First-principles data

Within DFT-r2SCAN, monoclinic Ga8P4AsNSb2 [Cm, #8] is found to have a density of 4.955 g cm⁻³, an average nearest-neighbor distance of 2.304 angstrom, an a-axis lattice constant of 26.74 angstrom, a b lattice parameter of 3.898 angstrom, a lattice parameter c of 6.735 angstrom and a β angle of the conventional unit cell of 104.5 °. Within DFT-r2SCAN, tetragonal Au2HgO4 [I41/a, #88] is found to have a density of 11.74 g cm⁻³, an average nearest-neighbor distance of 2.069 angstrom, an a-axis lattice constant of 6.035 angstrom, a lattice parameter c of 10.23 angstrom and a mean separation ⟨d⟩ between gold and its 4 closest neighbors of 2.008 angstrom. monoclinic MgHf3ZrN5 [Cm, #8] was studied in DFT-r2SCAN, where its density equals 10.53 g cm⁻³, its average nearest-neighbor distance equals 2.214 angstrom, its a-axis lattice constant equals 10.06 angstrom, its b lattice parameter equals 4.487 angstrom, its lattice parameter c equals 7.116 angstrom and its β angle of the conventional unit cell equals 134.9 °. orthorhombic TiNbCo2Pt2Al2 [C222, #21] was studied in DFT-PBEsol, where its density equals 10.56 g cm⁻³, its average nearest-neighbor distance equals 2.643 angstrom, its a-axis lattice constant equals 5.572 angstrom, its b lattice parameter equals 7.116 angstrom, its lattice parameter c equals 5.574 angstrom and its mean separation ⟨d⟩ between titanium and its 12 closest neighbors equals 2.696 angstrom. Within DFT-r2SCAN, orthorhombic CsRb3F8 [Immm, #71] is found to have a density of 3.874 g cm⁻³, an average nearest-neighbor distance of 2.214 angstrom, an a-axis lattice constant of 5.637 angstrom, a b lattice parameter of 7.326 angstrom, a lattice parameter c of 11.23 angstrom and a mean separation ⟨d⟩ between cesium and its 2 closest neighbors of 2.663 angstrom. Within DFT-r2SCAN, trigonal BaSr2Fe2SnO9 [P-3m1, #164] is found to have a density of 6.199 g cm⁻³, an average nearest-neighbor distance of 2.107 angstrom, an a-axis lattice constant of 5.583 angstrom, a lattice parameter c of 6.816 angstrom, a mean separation ⟨d⟩ between strontium and its 12 closest neighbors of 2.784 angstrom and a mean separation ⟨d⟩ between barium and its 12 closest neighbors of 2.799 angstrom. Within DFT-HSE06, monoclinic In3Ga3AsP5 [Pm, #6] is found to have a density of 4.410 g cm⁻³, an average nearest-neighbor distance of 2.426 angstrom, an a-axis lattice constant of 6.951 angstrom, a b lattice parameter of 12.21 angstrom, a lattice parameter c of 6.952 angstrom and a β angle of the conventional unit cell of 90.77 °. Within DFT-r2SCAN, Sr6As2PAt3 [C2/m] is found to have a density of 4.995 g cm⁻³, an average nearest-neighbor distance of 3.197 angstrom, an a-axis lattice constant of 7.996 angstrom, a b lattice parameter of 13.85 angstrom, a lattice parameter c of 8.456 angstrom and a β angle of the conventional unit cell of 108.4 °. Within rVV10, AtBr2Cl [Cmc21] is found to have a density of 5.013 g cm⁻³, an average nearest-neighbor distance of 2.687 angstrom, an a-axis lattice constant of 6.777 angstrom, a b lattice parameter of 9.563 angstrom, a lattice parameter c of 8.285 angstrom and an average Cl nearest-neighbor distance of 2.582 angstrom. cubic Zr3Pt [Pm-3n, #223] was studied in DFT-r2SCAN, where its density equals 9.662 g cm⁻³, its average nearest-neighbor distance equals 2.801 angstrom, its a-axis lattice constant equals 5.441 angstrom and its mean separation ⟨d⟩ between zirconium and its 14 closest neighbors equals 3.162 angstrom. Within DFT-HSE06, monoclinic Mg2Zn2Te3Se [Pm, #6] is found to have a density of 4.505 g cm⁻³, an average nearest-neighbor distance of 2.578 angstrom, an a-axis lattice constant of 7.129 angstrom, a b lattice parameter of 8.730 angstrom, a lattice parameter c of 7.595 angstrom and a β angle of the conventional unit cell of 90.10 °. Within DFT-HSE06, triclinic Ag2CdGeTeS3 [P1, #1] is found to have a density of 5.108 g cm⁻³, an average nearest-neighbor distance of 2.399 angstrom, an a-axis lattice constant of 5.939 angstrom, a b lattice parameter of 6.040 angstrom, a lattice parameter c of 6.986 angstrom and a mean separation ⟨d⟩ between tellurium and its 4 closest neighbors of 2.733 angstrom. Within DFT-r2SCAN, tetragonal WPd8 [I4/mmm, #139] is found to have a density of 12.79 g cm⁻³, an average nearest-neighbor distance of 2.695 angstrom, an a-axis lattice constant of 8.274 angstrom, a lattice parameter c of 3.926 angstrom and a mean separation ⟨d⟩ between palladium and its 12 closest neighbors of 2.770 angstrom. orthorhombic Nb12Ta3Mo [Amm2, #38] was studied in DFT-r2SCAN, where its density equals 10.21 g cm⁻³, its average nearest-neighbor distance equals 2.828 angstrom, its a-axis lattice constant equals 6.581 angstrom, its b lattice parameter equals 6.590 angstrom, its lattice parameter c equals 13.15 angstrom and its mean separation ⟨d⟩ between molybdenum and its 8 closest neighbors equals 2.812 angstrom. Hf5VNb2Co4 [I4/mmm] was studied in DFT-PBEsol, where its density equals 11.79 g cm⁻³, its average nearest-neighbor distance equals 2.700 angstrom, its a-axis lattice constant equals 4.344 angstrom, its lattice parameter c equals 20.37 angstrom, its mean separation ⟨d⟩ between vanadium and its 14 closest neighbors equals 2.804 angstrom and its mean separation ⟨d⟩ between hafnium and its 14 closest neighbors equals 2.970 angstrom. tetragonal Mg2Y2Ag3Au [I4mm, #107] was studied in DFT-r2SCAN, where its density equals 7.415 g cm⁻³, its average nearest-neighbor distance equals 2.934 angstrom, its a-axis lattice constant equals 4.900 angstrom, its lattice parameter c equals 13.94 angstrom, its mean separation ⟨d⟩ between gold and its 14 closest neighbors equals 3.201 angstrom and its mean separation ⟨d⟩ between silver and its 14 closest neighbors equals 3.210 angstrom. Within DFT-r2SCAN, Zr2HfNbSi4Bi4 [I4mm] is found to have a density of 9.261 g cm⁻³, an average nearest-neighbor distance of 2.796 angstrom, an a-axis lattice constant of 5.377 angstrom, a lattice parameter c of 17.39 angstrom, a mean separation ⟨d⟩ between niobium and its 9 closest neighbors of 2.891 angstrom and a mean separation ⟨d⟩ between hafnium and its 9 closest neighbors of 2.920 angstrom. CaMgP2TeSe5 [P1] was studied in HSE06+D3, where its density equals 3.955 g cm⁻³, its average nearest-neighbor distance equals 2.342 angstrom, its a-axis lattice constant equals 6.629 angstrom, its b lattice parameter equals 6.655 angstrom, its lattice parameter c equals 8.000 angstrom and its average Se nearest-neighbor distance equals 2.192 angstrom. Within DFT-r2SCAN, monoclinic Lu3ScGe4 [Cm, #8] is found to have a density of 8.710 g cm⁻³, an average nearest-neighbor distance of 2.744 angstrom, an a-axis lattice constant of 8.239 angstrom, a b lattice parameter of 7.688 angstrom, a lattice parameter c of 5.575 angstrom and a β angle of the conventional unit cell of 111.7 °. Within DFT-HSE06, orthorhombic Cs2SnBr3ClI2 [Fmm2, #42] is found to have a density of 4.117 g cm⁻³, an average nearest-neighbor distance of 2.941 angstrom, an a-axis lattice constant of 11.11 angstrom, a b lattice parameter of 11.56 angstrom, a lattice parameter c of 11.47 angstrom and an average Br nearest-neighbor distance of 2.635 angstrom. tetragonal ScSiGeTaO8 [I-4m2, #119] was studied in DFT-PBEsol, where its density equals 5.822 g cm⁻³, its average nearest-neighbor distance equals 1.752 angstrom, its a-axis lattice constant equals 6.551 angstrom, its lattice parameter c equals 6.043 angstrom and its mean separation ⟨d⟩ between silicon and its 4 closest neighbors equals 1.639 angstrom. trigonal Ir2Co2PbGeO12 [P31m, #157] was studied in DFT-r2SCAN, where its density equals 8.661 g cm⁻³, its average nearest-neighbor distance equals 1.919 angstrom, its a-axis lattice constant equals 4.917 angstrom, its lattice parameter c equals 8.918 angstrom, its mean separation ⟨d⟩ between lead and its 6 closest neighbors equals 2.278 angstrom and its mean separation ⟨d⟩ between germanium and its 6 closest neighbors equals 1.917 angstrom. hexagonal ScURe4 [P63mc, #186] was studied in DFT-PBEsol, where its density equals 16.35 g cm⁻³, its average nearest-neighbor distance equals 2.747 angstrom, its a-axis lattice constant equals 5.294 angstrom, its lattice parameter c equals 8.599 angstrom, its average U nearest-neighbor distance equals 3.028 angstrom and its average Sc nearest-neighbor distance equals 3.080 angstrom. Within DFT-r2SCAN, orthorhombic Cu2In3GaTe8 [F222, #22] is found to have a density of 5.739 g cm⁻³, an average nearest-neighbor distance of 2.637 angstrom, an a-axis lattice constant of 11.93 angstrom, a b lattice parameter of 12.07 angstrom, a lattice parameter c of 12.55 angstrom and a mean separation ⟨d⟩ between gallium and its 4 closest neighbors of 2.652 angstrom.